First-principles data

| Compound | System | Functional | Result |
|---|---|---|---|
| aqueous [Ru(NH3)5(OH)]²⁺ | octahedral, doublet | ωB97M-V/SMD//B3LYP-D4 with no outer waters | intrinsic atomic orbital partial charge on ruthenium 1.20 e; IAO group charge q(NH₃), mean per ammine ligand 0.26 e; IAO charge on the hydroxide ligand -0.52 e; net atomic charge of the most positive H from IAO population analysis 0.376 e; N$_α$ − N$_β$ on Ru 0.91 |
| aqueous species Ru(HCO$_3$)(OH)(H$_2$O)$_4$⁺ | octahedral, doublet, ligand bound by 1 O, protonated at O; ligand, in any protonation state: carbonate | ωB97M-V/SMD//B3LYP-D4 with no outer waters | intrinsic atomic orbital partial charge on ruthenium 1.35 e; intrinsic atomic orbital charge on the carbonate ligand -0.59 e; IAO group charge averaged over the water ligands 0.18 e; IAO charge on the hydroxide ligand -0.47 e; net atomic charge of the most positive H from IAO population analysis 0.447 e; N$_α$ − N$_β$ on Ru 0.85 |